DFT results

InGaZnO4 (space group P2/m), Hf_In-v_O complex, ordered alloy structure | HSE06 | pairing energy for Hf_In^{+} + v_O^{2+} -> (Hf_In-v_O)^{3+} (isolated defects minus complex) -0.44 eV | pairing energy for Hf_In^{+} + v_O^{0} -> (Hf_In-v_O)^{+} (isolated defects minus complex) -0.33 eV
polar orthorhombic HfO2 (space group Pca21), La_Hf-La_Hf complex | HSE06 (remark: the host may rearrange around La_Hf–La_Hf(+2); the host may rearrange around La_Hf(+2)) | pairing energy for Fermi level at the host's own trapped hole's level (isolated defects minus complex) 0.25 eV
4H-SiC (space group P63mc), Ga_Si-v_Si complex | HSE06 (remark: Ga_Si–v_Si(-1) can rearrange into a lower defect; Ga_Si–v_Si can rearrange into a lower defect; v_Si can rearrange into a lower defect) | pairing energy for Ga_Si^{-} + v_Si^{0} -> (Ga_Si-v_Si)^{-} (isolated defects minus complex) -0.15 eV
zincblende InP, C_P-Zn_In complex | r²SCAN | pairing energy for C_P^{-} + Zn_In^{-} -> (C_P-Zn_In)^{2-} (isolated defects minus complex) -0.56 eV
ZrSiO4 (space group I41/amd), La on Zr's site next to interstitial H | r²SCAN | pairing energy for La_Zr^{-} + H_i^{+} -> (La_Zr-H_i)^{0} (isolated defects minus complex) 0.48 eV | pairing energy for La_Zr^{-} + H_i^{-} -> (La_Zr-H_i)^{2-} (isolated defects minus complex) -0.02 eV
beta-Ga2O3 (space group C2/m), Be on Ga's site next to N on O's site | PBE0 (remark: Be_Ga–N_O(+1) is lower with its parts further apart) | pairing energy for Be_Ga^{-} + N_O^{2+} -> (Be_Ga-N_O)^{+} (isolated defects minus complex) 1.24 eV
periclase (MgO), Al_Mg-v_O complex | PBE0 | pairing energy for Al_Mg^{+} + v_O^{2+} -> (Al_Mg-v_O)^{3+} (isolated defects minus complex) -0.76 eV | pairing energy for Al_Mg^{+} + v_O^{+} -> (Al_Mg-v_O)^{2+} (isolated defects minus complex) -0.46 eV | pairing energy for Al_Mg^{+} + v_O^{0} -> (Al_Mg-v_O)^{+} (isolated defects minus complex) 0.03 eV
anatase TiO2 (space group I41/amd), Y_Ti-v_O complex | r²SCAN (remark: Y_Ti–v_O(+1) is lower with its parts further apart) | pairing energy for Y_Ti^{-} + v_O^{2+} -> (Y_Ti-v_O)^{+} (isolated defects minus complex) 0.25 eV
alpha-quartz SiO2 (space group P3221), C on Si's site next to interstitial O | PBE0 | pairing energy for C_Si^{0} + O_i^{+} -> (C_Si-O_i)^{+} (isolated defects minus complex) 1.78 eV | pairing energy for C_Si^{0} + O_i^{0} -> (C_Si-O_i)^{0} (isolated defects minus complex) 1.16 eV
cubic Y2O3 (space group Ia-3), F on O's site next to a vacancy of O | HSE06 | pairing energy for F_O^{+} + v_O^{2+} -> (F_O-v_O)^{3+} (isolated defects minus complex) -0.51 eV | pairing energy for F_O^{+} + v_O^{+} -> (F_O-v_O)^{2+} (isolated defects minus complex) -0.26 eV | pairing energy for F_O^{+} + v_O^{0} -> (F_O-v_O)^{+} (isolated defects minus complex) 0.05 eV | pairing energy for F_O^{0} + v_O^{0} -> (F_O-v_O)^{0} (isolated defects minus complex) 0.13 eV | pairing energy for F_O^{-} + v_O^{-} -> (F_O-v_O)^{2-} (isolated defects minus complex) -0.04 eV
β-Si3N4, B_Si-B_Si complex | HSE06 | pairing energy for EF = Ev + Eg/2 (isolated defects minus complex) -0.75 eV | pairing energy for n-type limit, EF = Ec (isolated defects minus complex) -0.75 eV
cubic In2O3, Sn_In-Zr_In complex | r²SCAN | pairing energy for Sn_In^{+} + Zr_In^{+} -> (Sn_In-Zr_In)^{2+} (isolated defects minus complex) -0.32 eV